DFT results

The reaction Ge-Se + H2S → Ge-SH + H-Se of one molecule with one Ge-Se bond in glassy GeSe2 (at one 2.44 Å bond picked for a low transition state, with the attacked Ge bonded to 2 Se, and the leaving Se to 2 Ge at an angle of 94° to the bond) was studied in transition-state theory on r2SCAN+rVV10 (remark: not checked against measurements; a learned potential made the glass; the attacked bond doesn't fully break; no tunnelling or back reaction), where its lg A at 900 °C (prefactor A in s⁻¹, incl. ZPVE contribution) equals 12.9.